{"compound": "the reaction TaI2* + H* → TaI* + HI* on Si-terminated TaSi2(10-12)", "method": "harmonic transition-state theory on optB88-vdW//rev-vdW-DF2", "remark": "the same calculation in rev-vdW-DF2 missed its lab check on barriers; the surface itself rearranges", "log10 of the forward rate constant in s⁻¹ at 200 °C, per site at unit coverages": -2.9, "log10 of the forward rate constant in s⁻¹ at 300 °C, per site at unit coverages": -0.1, "log10 of the forward rate constant in s⁻¹ at 400 °C, per site at unit coverages": 2.0}
{"compound": "Cp(ads) + O(ads) → cyclo[CCHCHCHCH](ads) + OH(ads) on the Ir(111) surface", "method": "harmonic transition-state theory on optB88-vdW//rev-vdW-DF2", "remark": "the same calculation in rev-vdW-DF2 missed its lab check on barriers", "log10 of the forward rate constant in s⁻¹ at 200 °C, per site at unit coverages": -3.4, "log10 of the forward rate constant in s⁻¹ at 300 °C, per site at unit coverages": -0.5, "log10 of the forward rate constant in s⁻¹ at 400 °C, per site at unit coverages": 1.6, "log10 kb (s⁻¹ per site, unit coverages) at 300 °C": 7.0}
{"compound": "c-[CH(O)CH₂CH₂CHCHCH]* + O* → c-[CCHCH(O)CH₂CH₂CH]* + OH* on Ru(0001)", "method": "harmonic transition-state theory on RPBE//rev-vdW-DF2", "log10 of the forward rate constant in s⁻¹ at 200 °C, per site at unit coverages": -3.3, "log10 of the forward rate constant in s⁻¹ at 300 °C, per site at unit coverages": -0.4, "log10 of the forward rate constant in s⁻¹ at 400 °C, per site at unit coverages": 1.7, "log10 kb (s⁻¹ per site, unit coverages) at 300 °C": 5.3}
{"compound": "Al(CH₃)Cl₂* → AlCl₂* + CH₃* on Rh(211)", "method": "harmonic transition-state theory on optB88-vdW//rev-vdW-DF2", "remark": "the same calculation in rev-vdW-DF2 missed its lab check on barriers", "log10 of the forward rate coefficient in s⁻¹ at 200 °C": 12.2, "log10 of the forward rate coefficient in s⁻¹ at 300 °C": 12.2, "log10 of the forward rate coefficient in s⁻¹ at 400 °C": 12.3, "log10 kb (s⁻¹ per site, unit coverages) at 300 °C": 7.9, "reactive sticking coefficient at 300 °C (log10)": 0.0}
{"compound": "the reaction cyclo[CH(SiI3)CHCHCHCH]* → cyclo[CH(SiI2)CHCHCHCH]* + I* on Si-terminated C54-TiSi2(111)", "method": "harmonic transition-state theory on RPBE//rev-vdW-DF2", "remark": "the barrier may be too low, as DFT didn't follow the whole path; the reactant is unbound in this method, so this means little", "log10 of the forward rate coefficient in s⁻¹ at 200 °C": 7.1, "log10 of the forward rate coefficient in s⁻¹ at 300 °C": 8.4, "log10 of the forward rate coefficient in s⁻¹ at 400 °C": 9.3}
{"compound": "the reaction TaF5* + Al* → TaF4* + AlF* on Al-terminated Al3Ta(110)", "method": "harmonic transition-state theory on r²SCAN+rVV10//rev-vdW-DF2", "remark": "the same calculation in rev-vdW-DF2 missed its lab check on barriers", "log10 of the forward rate constant in s⁻¹ at 200 °C, per site at unit coverages": 4.7, "log10 of the forward rate constant in s⁻¹ at 300 °C, per site at unit coverages": 6.2, "log10 of the forward rate constant in s⁻¹ at 400 °C, per site at unit coverages": 7.3, "log10 kb (s⁻¹ per site, unit coverages) at 300 °C": 6.4}
{"compound": "reaction MoH2(Cp)* → MoH2* + (Cp)* on Si-terminated tetragonal MoSi2(112)", "method": "harmonic transition-state theory on optB88-vdW//rev-vdW-DF2", "remark": "the same calculation in rev-vdW-DF2 missed its lab check on barriers; a much lower path may exist; the saddle is mainly another motion than the bond's breaking", "log10 of the forward rate coefficient in s⁻¹ at 200 °C": -2.7, "log10 of the forward rate coefficient in s⁻¹ at 300 °C": 0.2, "log10 of the forward rate coefficient in s⁻¹ at 400 °C": 2.3}
{"compound": "MoOCl₄* → MoCl₄* + O* on Mo(110) precovered with 5.3 H/nm²", "system": "lateral cell area: 1.12 nm²", "method": "harmonic transition-state theory on r²SCAN+rVV10//rev-vdW-DF2", "remark": "the same calculation in rev-vdW-DF2 missed its lab check on clean surfaces' barriers; an adsorbed state may be short-lived; it may split as it lands; the saddle has no imaginary mode on a rigid slab; may be too fast, as any rise to the separated fragments isn't counted", "log10 of the forward rate coefficient in s⁻¹ at 200 °C": 12.4, "log10 of the forward rate coefficient in s⁻¹ at 300 °C": 12.4, "log10 of the forward rate coefficient in s⁻¹ at 400 °C": 12.4}